formula & system & method & remark & result \\
\hline
the gas-phase ligand exchange Ni(acac)2 + SiCl4 → Ni(acac)Cl + SiCl3OC(CH3)(CHC(CH3)(O)) & acac: acetylacetonate & PW6B95-D3(BJ)//ωB97X-D3(BJ) & not checked against measurements; a ground state's spin is unsure & relative enthalpy of the triplet transition state for step 1 of 2 at 298 K (separated reactants = 0) 4.9 kJ mol⁻¹ \\
gas-phase insertion MoHCp(CO)3 + SiF2 → Mo(SiHF2)Cp(CO)3 & - & ωB97M-V//ωB97X-D3(BJ) & this method missed its lab check on activation energies; part of the path wasn't followed, so the barrier may be higher & activation enthalpy ΔH‡ at 298 K relative to separated reactants (singlet pathway) 102.4 kJ mol⁻¹ \\
vapor-phase conversion of Mo(CH2CHCH2)4 and BH3 into MoH(CH2CHCH2)3 and BH2CH2CHCH2 by exchange of ligands & - & PW6B95-D3(BJ)//ωB97X-D3(BJ) & not checked against measurements & enthalpy of the singlet transition state for step 1 of 2 relative to the separated reactants at 298 K 42.8 kJ mol⁻¹ \\
vapor-phase conversion of IrCl(CO)3 and Si2H6 into IrH(CO)3 and SiH3SiH2Cl by exchange of ligands & - & r²SCAN-D4//ωB97X-D3(BJ) & not checked against measurements & enthalpy of the singlet transition state for step 1 of 2 relative to the separated reactants at 298 K 23.4 kJ mol⁻¹ \\
ligand-exchange reaction SiH2(OCH3)2 + SiH4 → SiH3OCH3 + SiH3OCH3 in the gas phase & - & PBE0-D3(BJ)//ωB97X-D3(BJ) & not checked against measurements; part of the path wasn't followed, so the barrier may be higher & activation enthalpy ΔH‡ at 298 K relative to separated reactants (singlet pathway) 92.5 kJ mol⁻¹ \\
protolytic elimination of HF from PtF6 + CH3CH2OH to form Pt(CH3CH2O)F5 in the gas phase & - & r²SCAN-D4//ωB97X-D3(BJ) & the same calculation in ωB97M-V missed its lab check on activation energies; strong spin-orbit coupling is left out & relative enthalpy of the triplet transition state for step 1 of 2 at 298 K (separated reactants = 0) -13.3 kJ mol⁻¹ \\
vapor-phase conversion of IrCl3 and SiH2Cl2 into IrHCl2 and SiHCl3 by exchange of ligands & - & r²SCAN-D4//ωB97X-D3(BJ) & not checked against measurements; strong spin-orbit coupling is left out & relative enthalpy of the triplet transition state for step 2 of 2 at 298 K (separated reactants = 0) -98.5 kJ mol⁻¹ \\
protolytic elimination of HBr from SiBr(NH2)3 + NH3 to form Si(NH2)4 in the gas phase & - & CCSD(T)//ωB97X-D3(BJ) & the same calculation in ωB97M-V missed its lab check on activation energies; its basis overbinds saddles with such heavy atoms, so the barrier is probably too low & enthalpy of the singlet transition state for step 1 of 2 relative to the separated reactants at 298 K 51.2 kJ mol⁻¹ \\
the gas-phase protolysis Rh(NH2)2Cl + NH3 → Rh(NH2)3 + HCl & - & PBE0-D3(BJ)//ωB97X-D3(BJ) & the same calculation in ωB97M-V missed its lab check on activation energies; DFT didn't confirm the whole path; the saddle lies below the separated products; part of the path wasn't followed, so the barrier may be higher & activation enthalpy ΔH‡ at 298 K relative to separated reactants (singlet pathway) 35.6 kJ mol⁻¹ \\
gas-phase ligand exchange Ru(acac)2(CO)2 + Al(CH3)2Cl → Ru(acac)Cl(CO)2 + Al(acac)(CH3)2 & acac: acetylacetonate & PBE0-D3(BJ)//ωB97X-D3(BJ) & not checked against measurements & enthalpy of the singlet transition state for step 2 of 2 relative to the separated reactants at 298 K -77.6 kJ mol⁻¹ \\
gas-phase oxidative-addition pathway from RhH(PF3)3 + SiH4 to RhH2(SiH3)(PF3)3 & - & ωB97M-V//ωB97X-D3(BJ) & this method missed its lab check on activation energies; a far lower saddle may exist & enthalpy of the singlet transition state for step 2 of 2 relative to the separated reactants at 298 K -42.4 kJ mol⁻¹ \\
the gas-phase ligand exchange Rh(acac)(cod) + AlI3 → Rh(cod)I + Al(acac)I2 & acac: acetylacetonate, cod: 1,5-cyclooctadiene & PBE0-D3(BJ)//ωB97X-D3(BJ) & not checked against measurements; a far lower saddle may exist & enthalpy of the singlet transition state for step 1 of 2 relative to the separated reactants at 298 K -42.2 kJ mol⁻¹ \\
insertion reaction MoBr4 + SiF2 → Mo(SiBrF2)Br3 in the gas phase & - & PBE0-D3(BJ)//ωB97X-D3(BJ) & the same calculation in ωB97M-V missed its lab check on activation energies; a lower saddle may exist & relative enthalpy of the triplet transition state for step 2 of 2 at 298 K (separated reactants = 0) -82.3 kJ mol⁻¹ \\
the gas-phase silylation Mo(N(CH3)2)4 + SiH2Cl2 → Mo(N(CH3)2)3(SiHCl2) + HN(CH3)2 & - & PW6B95-D3(BJ)//ωB97X-D3(BJ) & not checked against measurements; part of the path wasn't followed, so the barrier may be higher & enthalpy of the singlet transition state for step 1 of 2 relative to the separated reactants at 298 K 76.9 kJ mol⁻¹ \\
the gas-phase protolysis Ta(CH3)3Cl2 + N2H4 → Ta(NH2NH)(CH3)3Cl + HCl & - & PBE0-D3(BJ)//ωB97X-D3(BJ) & the same calculation in ωB97M-V missed its lab check on activation energies; one step's saddle wasn't found in DFT & enthalpy of the singlet transition state for step 2 of 2 relative to the separated reactants at 298 K -13.8 kJ mol⁻¹ \\